Calculated properties

We ran HSE06 hybrid DFT on vanadium (V, which isn't a vacancy) on Mg's site in MgZn3Se4 [P-43m] (an ordered alloy) (remark: this method missed its lab check on levels) and found that its spectral width of the emission at T = 300 K (h⁺ capture, initial q = 0) is 0.35 eV.

We ran HSE06 hybrid DFT on Nb_Ga in ordered Ga0.25Al0.75P [P-43m, No. 215] (an ordered alloy) and found that its PL band width W(300 K) for electron capture by the +1 state is 0.24 eV.

We ran HSE06 hybrid DFT on C on Al's site in Ga7AlAs8 [F-43m] (an ordered alloy) (remark: a charge may not be stable; this method missed its lab check on levels) and found that its spectral width of the emission at T = 300 K (h⁺ capture, initial q = 0) is 0.19 eV.

When Sr_B in BN [F-43m, No. 216] is calculated with HSE06 hybrid DFT (remark: not converged with the cell's size; not checked against measurements), the PL band width W(300 K) for electron capture by the 0 state is 0.64 eV.

When P on Mg's site in MgZn7Se8 [F-43m] (an ordered alloy) is calculated with DD-RSH-CAM, the spectral width of the emission at T = 300 K (h⁺ capture, initial q = 0) is 0.51 eV.

When Si_Cd in CdTe is calculated with DD-RSH-CAM (remark: a charge may not be stable), the spectral width of the emission at T = 300 K (h⁺ capture, initial q = +1) is 0.37 eV.

We ran DD-RSH-CAM on W on Ge's site in Ge4SeS3 [P-1] (an ordered alloy, on the 2i site with 3 S neighbours at a mean 2.44 Å) and found that its spectral width of the emission at T = 300 K (h⁺ capture, initial q = 0) is 0.31 eV.

When Er on Be's site in wurtzite BeO [P63mc] is calculated with HSE06 hybrid DFT (remark: the carriers may be the host's own; this method missed its lab check on levels), the spectral width of the emission at T = 300 K (h⁺ capture, initial q = 0) is 0.82 eV.

We ran DD-RSH-CAM on Re on Zn's site in MgZnO2 [Pmc21] (an ordered alloy) and found that its spectral width of the emission at T = 300 K (h⁺ capture, initial q = +2) is 0.71 eV.